First-principles data

m-ZrO$_2$, platinum dopant on a zirconium site, N↑ − N↓ equivalent to 1 μB at q = -1 and 0 μB at q = -2, higher-lying local minimum at q = -2
functional: DD-r²SCAN
remark: one charge is never the lowest (negative U); such values missed their lab check
vertical emission energy if radiative (electron capture at charge -1): 0.59 eV
vertical photoionization energy (electron release from charge -2): 3.04 eV

zinc-blende CdTe, antimony dopant on a cadmium site, spin magnetic moments of 1 and 0 μB in charge states +2 and +1, respectively
functional: DFT-r2SCAN
remark: one charge would lose its carrier to a band; such energies were too low in their lab check
vertical emission energy if radiative (electron capture at charge +2): 1.12 eV

monoclinic HfO$_2$, tin dopant on a hafnium site complexed with a carbon dopant on an oxygen site, 3-fold Hf-coordinated O site, mean distance 2.08 Å, total magnetic moment 0 μB for q = +2 and 1 μB for q = +1, metastable configuration for q = +1
functional: DFT-HSE06
remark: it has rearranged away from the named sites; one charge is never the lowest (negative U); such energies were too low in their lab check
vertical emission energy if radiative (electron capture at charge +2): 0.11 eV
vertical photoionization energy (electron release from charge +1): 2.23 eV

cubic Y$_2$O$_3$, hydrogen interstitial defect, N↑ − N↓ equivalent to 1 μB at q = 0 and 0 μB at q = -1, higher-lying local minimum at q = 0
functional: DD-r²SCAN
remark: one charge is never the lowest (negative U); the host also self-traps holes; such values missed their lab check
vertical emission energy if radiative (hole capture at charge -1): 1.08 eV
vertical photoionization energy (hole release from charge 0): 4.11 eV

sapphire (Al$_2$O$_3$), vacancy on the oxygen sublattice complexed with a lanthanum dopant on an aluminum site, spin magnetic moments of 0 and 1 μB in charge states 0 and -1, respectively
functional: HISS
remark: such values missed their lab check
vertical emission energy if radiative (electron capture at charge 0): 0.37 eV
vertical photoionization energy (electron release from charge -1): 3.10 eV
vertical emission energy if radiative (hole capture at charge -1): 6.34 eV
vertical photoionization energy (hole release from charge 0): 9.08 eV

ordered Hf$_{0.5}$Zr$_{0.5}$O$_2$ in #7, vacancy on the oxygen sublattice complexed with a silicon dopant on a hafnium site, O site, CN = 2 Hf + 2 Zr, ⟨d⟩ = 2.19 Å, M = 1 μB (q = +1) and 0 μB (q = 0), metastable geometry for q = 0
functional: DFT-r2SCAN
remark: one charge is never the lowest (negative U); such energies were too low in their lab check
vertical emission energy if radiative (electron capture at charge +1): 0.28 eV
vertical photoionization energy (electron release from charge 0): 1.85 eV

hexagonal GaN, vacancy on the gallium sublattice complexed with a germanium dopant on a gallium site, spin magnetic moments of 1 and 0 μB in charge states -1 and -2, respectively
functional: HISS
remark: such values missed their lab check
vertical emission energy if radiative (electron capture at charge -1): 0.99 eV
vertical photoionization energy (electron release from charge -2): 2.45 eV
vertical emission energy if radiative (hole capture at charge -2): 1.61 eV
vertical photoionization energy (hole release from charge -1): 3.06 eV

beta-Si3N4 in P63/m, Hf on Si's site next to interstitial O, net spin 1 μB at charge -1 and 0 μB at charge -2, in a metastable form at charge -2
functional: DD-r²SCAN
remark: one charge is never the lowest (negative U); such values missed their lab check
vertical emission energy if radiative (electron capture at charge -1): 2.43 eV
vertical photoionization energy (electron release from charge -2): 5.33 eV
vertical emission energy if radiative (hole capture at charge -2): 1.62 eV
vertical photoionization energy (hole release from charge -1): 4.52 eV

low quartz (SiO$_2$), lithium interstitial defect complexed with a magnesium dopant on a silicon site, spin magnetic moments of 1 and 0 μB in charge states 0 and -1, respectively
functional: DFT-HSE06
remark: such energies were too low in their lab check
vertical emission energy if radiative (electron capture at charge 0): 4.33 eV
vertical photoionization energy (electron release from charge -1): 6.80 eV
vertical emission energy if radiative (hole capture at charge -1): 1.02 eV
vertical photoionization energy (hole release from charge 0): 3.49 eV

monoclinic Ga$_2$O$_3$, sodium dopant on a gallium site, gallium site having 6 oxygen neighbours, mean distance 2.00 Å, excess of spin-up over spin-down worth 1 μB at charge +1 and 0 μB at charge 0
functional: HISS
remark: the host also self-traps holes; such values missed their lab check
vertical emission energy if radiative (hole capture at charge 0): 0.19 eV
vertical photoionization energy (hole release from charge +1): 3.06 eV

hexagonal La$_2$O$_3$, antimony dopant on a lanthanum site, N↑ − N↓ equivalent to 1 μB at q = -1 and 0 μB at q = -2, higher-lying local minimum at q = -1
functional: DFT-r2SCAN
remark: one charge is never the lowest (negative U); the host also self-traps holes; such energies were too low in their lab check
vertical emission energy if radiative (hole capture at charge -2): 1.66 eV
vertical photoionization energy (hole release from charge -1): 4.03 eV

Si-I, substitutional tellurium dopant complexed with a substitutional platinum dopant, spin magnetic moments of 0 and 1 μB in charge states +2 and +1, respectively
functional: HISS
remark: such values missed their lab check
vertical emission energy if radiative (electron capture at charge +2): 0.92 eV
vertical photoionization energy (electron release from charge +1): 1.23 eV
vertical emission energy if radiative (hole capture at charge +1): 0.19 eV
vertical photoionization energy (hole release from charge +2): 0.50 eV